DFT results

Task: estimate the optB86b-vdW result for a 5-layer stack of WS2 in AbA BaB AbA BaB AbA stacking (sites lettered from the bottom, anions in capitals) (remark: not checked against measurements).
Answer: spacing between the facing atomic planes of layers 1 and 2 (from the bottom) 3.076 Å, spacing between the facing atomic planes of layers 2 and 3 (from the bottom) 3.075 Å, spacing between the facing atomic planes of layers 3 and 4 (from the bottom) 3.075 Å and spacing between the facing atomic planes of layers 4 and 5 (from the bottom) 3.076 Å

Q: What does optB86b-vdW give for a 5-layer stack of WSe2 in AbA CaC BcB AbA BaB stacking (sites lettered from the bottom, anions in capitals) (remark: not checked against measurements)?
A: The spacing between the facing atomic planes of layers 1 and 2 (from the bottom) is 3.198 Å, the spacing between the facing atomic planes of layers 2 and 3 (from the bottom) is 3.197 Å, the spacing between the facing atomic planes of layers 3 and 4 (from the bottom) is 3.198 Å and the spacing between the facing atomic planes of layers 4 and 5 (from the bottom) is 3.188 Å.

Q: What does r2SCAN+rVV10 give for 4L MoSe2 with the stacking sequence AbA-CaC-AcA-CaC (sites lettered from the bottom, anions in capitals)?
A: The spacing between the facing atomic planes of layers 1 and 2 (from the bottom) is 3.254 Å, the spacing between the facing atomic planes of layers 2 and 3 (from the bottom) is 3.248 Å and the spacing between the facing atomic planes of layers 3 and 4 (from the bottom) is 3.255 Å.

Task: estimate the DFT (LDA) result for a 5-layer stack of BN in Ab Bc Ab Ba Cb stacking (sites lettered from the bottom, anions in capitals) (remark: not checked against measurements).
Answer: spacing between the facing atomic planes of layers 1 and 2 (from the bottom) 3.227 Å, spacing between the facing atomic planes of layers 2 and 3 (from the bottom) 3.227 Å, spacing between the facing atomic planes of layers 3 and 4 (from the bottom) 3.254 Å and spacing between the facing atomic planes of layers 4 and 5 (from the bottom) 3.229 Å

Q: What does r2SCAN+rVV10 give for an AbA-BcB-CaC-stacked WS2/MoS2/WS2 heterotrilayer (bottom layer first) (sites lettered from the bottom, anions in capitals, strained to a common lattice) (remark: not checked against measurements)?
A: The spacing between the facing atomic planes of layers 1 and 2 (from the bottom) is 3.116 Å and the spacing between the facing atomic planes of layers 2 and 3 (from the bottom) is 3.122 Å.

Task: estimate the DFT (LDA) result for a 5-layer stack of MoS2 in AbA BcB CbC AcA CaC stacking (sites lettered from the bottom, anions in capitals) (remark: not checked against measurements).
Answer: spacing between the facing atomic planes of layers 1 and 2 (from the bottom) 2.894 Å, spacing between the facing atomic planes of layers 2 and 3 (from the bottom) 2.927 Å, spacing between the facing atomic planes of layers 3 and 4 (from the bottom) 2.898 Å and spacing between the facing atomic planes of layers 4 and 5 (from the bottom) 2.926 Å

Task: estimate the r2SCAN+rVV10 result for a stack of α-In2Se3 (fourfold side down), α-In2Se3 (fourfold side down) and α-In2Se3 (fourfold side up) (bottom to top) in AbBcA CbBaC AcBbA stacking (sites lettered from the bottom, anions in capitals) (remark: not checked against measurements; rough, as the gap is nearly or fully closed).
Answer: spacing between the facing atomic planes of layers 1 and 2 (from the bottom) 3.099 Å and spacing between the facing atomic planes of layers 2 and 3 (from the bottom) 3.118 Å

Task: estimate the r2SCAN+rVV10 result for a 4-layer stack of H-MoTe2 in AbA BcB CbC AcA stacking (sites lettered from the bottom, anions in capitals).
Answer: spacing between the facing atomic planes of layers 1 and 2 (from the bottom) 3.568 Å, spacing between the facing atomic planes of layers 2 and 3 (from the bottom) 3.522 Å and spacing between the facing atomic planes of layers 3 and 4 (from the bottom) 3.568 Å